According to PBEsol+D3, Cd₅ZnS₅Se (P31m, No. 157) has a formation energy from the elements of -0.69 eV/atom.
At the DFT-PBEsol level, Al₂NAs (P3m1, No. 156) shows a formation energy from the elements of -0.54 eV/atom.
According to PET-OMat-S (machine-learned potential), Y₂Sc₅GaN₈ (P4/mmm, No. 123) has a formation energy from the elements of -1.60 eV/atom.
According to DFT-PBEsol, InGa₅Al₂N₈ (P4̄2m, No. 111) has a formation energy from the elements of -0.70 eV/atom.
According to PBE+D3(BJ), BiScSe₂Te (R3m, No. 160) has a formation energy from the elements of -0.90 eV/atom.
At the AM05 level, La₂CoHfO₆ (P4/mmm, No. 123) (remark: doubtful: it includes the strain energy of another functional's geometry) shows a formation energy from the elements of -2.90 eV/atom.
At the DFT-r2SCAN level, LaNbO₄ (P4̄m2, No. 115) shows a formation energy from the elements of -3.12 eV/atom.
At the MACE-MPA-0 (machine-learned potential) level, CePt₂Si₂ (P4/nmm, No. 129) shows a formation energy from the elements of -1.10 eV/atom.